Calculated properties

Q: What does rev-vdW-DF2//r2SCAN+rVV10 give for the removal of one surface atom as SrF2(g) on SrO-terminated tetragonal SrTiO3(001), initially bare, with 2.5 O per nm² each replaced by 2 F (1.21 nm² cell) (remark: not checked against measurements; an upper bound)?
A: The removal energy of the most easily removed site found, with surface species providing any ligands is 3.72 eV.

Q: What does r2SCAN+rVV10 give for the removal of one surface atom as Rh(g) on clean Rh(111) surface after uptake of 12.1 N atoms/nm² (0.75 nm² cell) (remark: not checked against measurements; a rebuilt layer, which a real surface needn't reach; an upper bound; r2SCAN+rVV10's magnetism here may be an artefact)?
A: The removal energy of the most easily removed site found, with surface species providing any ligands is 6.74 eV.